[MACE-MPA-0+D3(BJ) (machine-learned potential)] orthorhombic Al₂GaB₂As₅ (Imm2), ε_[100] = -1%, uniaxial: energy relative to the unstrained cell = 0.589 meV/atom, uniaxial stress, positive in tension = -1.002 GPa
[CHGNet 0.3.0 (machine-learned potential)] monoclinic GaScO₃ (Cm), (010) in-plane biaxial strain of -1.6%: energy relative to the unstrained cell = 4.314 meV/atom, mean in-plane stress, positive in tension = -3.877 GPa
[PBEsol] cubic potassium hexabromostannate(IV), (001) in-plane biaxial strain of -0.8%: energy relative to the unstrained cell = 0.325 meV/atom, mean in-plane stress, positive in tension = -0.163 GPa
[LDA] ScGe2SbTe5 (P3m1), +1% biaxial strain in the (0001) plane: energy relative to the unstrained cell = 1.569 meV/atom, mean in-plane stress, positive in tension = 0.881 GPa
[r2SCAN] ScInN2 (P4/mmm), +1.2% uniaxial strain along [110]: energy relative to the unstrained cell = 1.376 meV/atom, uniaxial stress, positive in tension = 2.996 GPa
[PET-OMAD-S (machine-learned potential)] orthorhombic Sn₂Cs₂Cl₃Br₃ (Pmm2), (001) in-plane biaxial strain of +1.2%: energy relative to the unstrained cell = 1.113 meV/atom, mean in-plane stress, positive in tension = 0.405 GPa
[PBEsol] rhombohedral barium metatitanate, ε_[0001] = -4.5%, uniaxial: energy relative to the unstrained cell = 22.30 meV/atom, uniaxial stress, positive in tension = -12.89 GPa
[PET-OMAD-S (machine-learned potential)] Ge3SiO8 (P2), -2.25% biaxial strain in the (100) plane: energy relative to the unstrained cell = 14.25 meV/atom, mean in-plane stress, positive in tension = -11.74 GPa
[PBE] trigonal ordered HgS₀.₅Se₀.₅ (P3m1), under biaxial strain of +2.4% in the (0001) plane, other dimensions fixed: energy relative to the unstrained cell = 10.29 meV/atom, mean in-plane stress, positive in tension = 2.265 GPa
[SevenNet-0 (machine-learned potential)] monoclinic NiIr₂CoSi₄ (Pm), (001) in-plane biaxial strain of -0.5%: energy relative to the unstrained cell = 0.464 meV/atom, mean in-plane stress, positive in tension = -1.127 GPa
[SevenNet-l3i5+D3(BJ) (machine-learned potential)] clinopyroxene magnesium metagermanate (C2/c), ε_[001] = +1.5%, uniaxial: energy relative to the unstrained cell = 1.505 meV/atom, uniaxial stress, positive in tension = 2.930 GPa
[PBE+D3(BJ)] rhombohedral MoAsF (R3m), +2.25% [1-100] uniaxial strain, lateral dimensions fixed: energy relative to the unstrained cell = 4.378 meV/atom, uniaxial stress, positive in tension = 4.140 GPa
[PBE+D3(BJ)] trigonal Ga₂In₂SSe₃ (P3m1), (0001) in-plane biaxial strain of +3%: energy relative to the unstrained cell = 12.12 meV/atom, mean in-plane stress, positive in tension = 2.381 GPa
[SCAN] hexagonal AlAg (P-6m2), (0001) in-plane biaxial strain of -1.6% (remark: doubtful): energy relative to the unstrained cell = 4.235 meV/atom
[r2SCAN] tetragonal ordered Sn₀.₅Ge₀.₅Te (P4/mmm), (001) in-plane biaxial strain of +1%: energy relative to the unstrained cell = 2.349 meV/atom, mean in-plane stress, positive in tension = 1.343 GPa
[PBEsol] trigonal Sn₂PbC₃ (P3m1), ε_[0001] = -3%, uniaxial: energy relative to the unstrained cell = 12.28 meV/atom, uniaxial stress, positive in tension = -7.649 GPa
[LDA] rock-salt silver monochloride (Fm-3m), ε_[110] = -1.5%, uniaxial: energy relative to the unstrained cell = 0.165 meV/atom, uniaxial stress, positive in tension = -0.199 GPa
[EAM (force field)] monoclinic AgW₃ (P2/m), -3% [010] uniaxial strain, lateral dimensions fixed: energy relative to the unstrained cell = 19.86 meV/atom, uniaxial stress, positive in tension = -12.88 GPa
[PBEsol] wurtzite InN (P63mc), +3% biaxial strain in the (0001) plane, other dimensions held: energy relative to the unstrained cell = 24.97 meV/atom, mean in-plane stress, positive in tension = 8.476 GPa
[PET-OMat-S (machine-learned potential)] V3Co4NiSi4 (Pm), -0.8% biaxial strain in the (001) plane: energy relative to the unstrained cell = 1.414 meV/atom, mean in-plane stress, positive in tension = -2.400 GPa
[PBE0] monoclinic Hg₅CdS₆ (Pm), (001) in-plane biaxial strain of -2.25% (remark: doubtful: it includes the strain energy of another functional's geometry): energy relative to the unstrained cell = 0.785 meV/atom
[SCAN] orthorhombic GaInAsSb (Pmm2), (010) in-plane biaxial strain of +1.5%: energy relative to the unstrained cell = 4.222 meV/atom, mean in-plane stress, positive in tension = 1.682 GPa
[PBEsol] MnFe2 (P-3m1), -3% biaxial strain in the (0001) plane (remark: doubtful): energy relative to the unstrained cell = 33.84 meV/atom
[rVV10] GeSb2SeTe3 (R3m), -1.5% biaxial strain in the (0001) plane: energy relative to the unstrained cell = 3.172 meV/atom, mean in-plane stress, positive in tension = -1.096 GPa